Calculated properties

## Ge2S3 (R-3), ε_[0001] = -1%, uniaxial
rVV10 results
minimum optical phonon frequency ω_min at the Γ point (imaginary modes negative): 72.93 cm^-1

## Be2Cd2Se3S (Cm)
PET-MAD-S 1.6+D3(BJ) (machine-learned potential) results
minimum optical phonon frequency ω_min at the Γ point (imaginary modes negative): 40.40 cm^-1

## K2PbCl6 (P-3m1)
HISS+SOC results
minimum optical phonon frequency ω_min at the Γ point (imaginary modes negative): -47.83 cm^-1

## Sn3GeSi6 (R3m)
DFT-r2SCAN results
minimum optical phonon frequency ω_min at the Γ point (imaginary modes negative): 43.57 cm^-1

## HgZn5S4Te2 (R3)
DFT-r2SCAN results
minimum optical phonon frequency ω_min at the Γ point (imaginary modes negative): 40.45 cm^-1

## SrCaAg2Ni2Si4 (C222)
MACE-MPA-0 (machine-learned potential) results
minimum optical phonon frequency ω_min at the Γ point (imaginary modes negative): 65.79 cm^-1

## Nb5Ru (P4/mmm), ε_[100] = +1.6%, uniaxial
DFT-r2SCAN results
minimum optical phonon frequency ω_min at the Γ point (imaginary modes negative): 76.06 cm^-1

## Ga2BAlN3Sb (Pm), on the lattice of Ga2BAlN3As
SevenNet-l3i5 (machine-learned potential) results
minimum optical phonon frequency ω_min at the Γ point (imaginary modes negative): 73.20 cm^-1

## KCaI2Br (P1), +1% isotropic strain within the (001) plane
DFT-PBEsol results
minimum optical phonon frequency ω_min at the Γ point (imaginary modes negative): 29.96 cm^-1
⟨ε∞⟩: 3.135
mean long-wavelength refractive index: 1.771

## GeZr2S3Se3 (P3m1), +0.75% biaxial strain in the (10-10) plane
r2SCAN+rVV10 results
minimum optical phonon frequency ω_min at the Γ point (imaginary modes negative): 20.93 cm^-1

## ScAg3As2O8 (C2/m), at p = 8 GPa
DFT-HSE06 results
minimum optical phonon frequency ω_min at the Γ point (imaginary modes negative): -46.06 cm^-1

## La3Ga2 (I4/mmm)
HSEsol results
minimum optical phonon frequency ω_min at the Γ point (imaginary modes negative): 42.32 cm^-1